crystal & system & method & remark & result \\
\hline
bond scission in RhCl(PF₃)₂* to give RhCl(PF₃)* and PF₃* on Rh(111) with a pre-existing NH adlayer of density 5.7 nm⁻² & 1.57 nm² cell & harmonic transition-state theory on optB88-vdW//rev-vdW-DF2 & the same calculation in rev-vdW-DF2 missed its lab check on clean surfaces' barriers; the barrier may be too high, as the path starts above the reactants' lowest state; an earlier saddle may be higher; may be too fast, as any rise to the separated fragments isn't counted & log10(k_f/s⁻¹) at 200 °C 4.6; log10(k_f/s⁻¹) at 300 °C 5.9; log10(k_f/s⁻¹) at 400 °C 6.8; log10 of the probability of reaction per impinging gas molecule at 300 °C, provided the layer does not block it 0.0 \\
gaseous GaCl2(OH)⁺ & doublet, cation of: dichloro(hydroxo)gallium & ωB97X-D3(BJ) & - & zero-point energy 0.413 eV; lowest harmonic frequency 91 1/cm; highest normal-mode frequency (harmonic) 3704 1/cm \\
hafnium-doped wurtzite AlN (18.8% of the cation sites) with 6.25% compensating cation vacancies & stress-free, one quasi-random Al36Hf9N48 cell & DFT (LDA) & the same calculation in r2SCAN+rVV10 missed its lab check & electromechanical coupling factor kt² 22.6 % \\
[RuF₄(OH)(H₂O)]²⁻(aq) & octahedral, doublet & B3LYP-D4/C-PCM with no outer waters & - & r(O–H) for the most positive H 0.972 angstrom; E_ZPE 117.2 kJ/mol; Ru coordination number 6 \\
O_i near the a-Al₂O₃/a-InGa₃Zn₂O₈ interface & 1.6 Å into the amorphous InGa3Zn2O8 from interface 2, bonded to 1 O at charge +2, bonded to 2 Ga + 1 Zn at charge -2 & DFT-HSE06 & one site in one model; includes a wider rearrangement of the stack; not converged with the cell's size; this method missed its lab check & effective correlation energy U_eff at charge state +1 0.37 eV \\
gas-phase dissociation Ir(Me-amd)(C2H4)⁻ → Ir(C2H4) + Me-amd⁻ & Me-amd: N,N'-dimethylacetamidinato & ωB97M-V//ωB97X-D3(BJ) & not checked against measurements & dissociation energy (T = 0 K) 2.88 eV \\
dissociative attachment of a free electron to SiH(NCO) (gas phase, products Si(NCO)⁻ and H) & - & r²SCAN-D4//ωB97X-D3(BJ) & not checked against measurements & thermodynamic threshold (T = 0 K) 1.56 eV \\
wurtzite AlN co-doped with Li (8.33% of cation sites) and P (8.33% of cation sites) & stress-free, one quasi-random Al40Li4P4N48 cell & r²SCAN+rVV10 & - & static dielectric tensor component ε_11 = ε_22 at constant strain (3 ∥ c) 8.75; ε_33^S (static) 11.34 \\